Simulation summary

r2SCAN+rVV10 predicts that a single Al adatom at a close-packed step of fcc Co(100) (remark: this method missed its lab check on barriers) has an activation energy for adatom hopping along the foot of the step of 0.349 eV, an energy barrier for an adatom at the upper step edge to hop down to the lower terrace of 0.649 eV and an Eex for descent of the step (from the upper edge) of 0.658 eV.
r2SCAN+rVV10 gives a single Al adatom at a close-packed step of Nb(110) (remark: this method missed its lab check on barriers; the slab's magnetism may be an artefact) an activation energy for adatom hopping along the foot of the step of 0.414 eV.
r2SCAN+rVV10 gives a single Nb adatom at a close-packed step of Ta(110) (remark: this method missed its lab check on barriers; the program warned about an electronic state; the slab's magnetism may be an artefact) an activation energy for adatom hopping along the foot of the step of 0.457 eV.